Calculated properties

LaY2Co4In2 [C2/m] | SevenNet-l3i5 (machine-learned potential) | shear modulus (Hill average): 23.61 GPa | Young's modulus (Hill average): 64.43 GPa | Poisson's ratio (Hill average): 0.364 | longitudinal speed of sound in a polycrystal: 3.950 km/s | transverse speed of sound in a polycrystal: 1.824 km/s | elastic Debye temperature: 224.1 K
HfZr2TaTe8 [C2/m] | r2SCAN+rVV10 | energy of formation: -0.85 eV per atom
Cr3Cu [P63/mmc] | PET-OMat-S (machine-learned potential) | lowest optical phonon at the zone centre (negative if imaginary): 130.8 cm⁻¹
A15 Nb3Si, under uniaxial strain of +0.8% in the [001] direction | sX-LDA | density of states within about 0.2 eV of the Fermi level: 1.063 states/eV per atom
In3NiAl3Ge2 [No. 189] | LDA (remark: doubtful: it includes the strain energy of another functional's geometry) | energy of formation: -0.07 eV per atom
MoGa [No. 141] | MACE-MPA-0 (machine-learned potential) | energy of formation: 0.10 eV per atom
SrRuO3 [No. 11] | r2SCAN (remark: doubtful) | mean electron mass: 3.03 electron masses
Al6BP7 [No. 160] | PET-OMat-S (machine-learned potential) | energy of formation: -0.47 eV per atom
MgHf3Ir2NiIn2 [No. 38] | HSE06 | density of states within about 0.2 eV of the Fermi level: 0.391 states/eV per atom
Y2Co5P2 [No. 123] | TM | spin polarisation near the Fermi level: -7.83 % | largest spin moment on one atom: 1.047 μB
Ag2HgGeSe2Te2 [No. 1], ordered, space group P1, 67% unlike pairs | PBEsol | lattice constant a: 6.161 Å | lattice constant b: 6.143 Å | lattice constant c: 7.400 Å | density: 6.576 g/cm³ | mean distance to the nearest neighbour: 2.545 Å
Nb3S [No. 223] | PBEsol | density of states within about 0.2 eV of the Fermi level: 0.544 states/eV per atom